First-principles data

According to HSE06 ΔSCF on r2SCAN+rVV10 geometries, a surface Zn atom (bonded to 3 O, and to F of the adsorbate; 1.0 Å below the adsorbate-free surface's top heavy atom; one of 3 alike) beside reacted MoF6 (split into F5MoO (with O from the slab, on Zn) and F (on Zn)) on bare (10-10) facet of hexagonal wurtzite ZnO (coverage 0.75 per nm²) (remark: its lab check passed, but had no case like this; other products may be lower) has a core-level Zn 2p3/2 binding-energy shift (relative to the substrate's own line) of 0.23 eV.